## NbW₂ (P3̄m1)
PBEsol results
volume: 16 Å³ per atom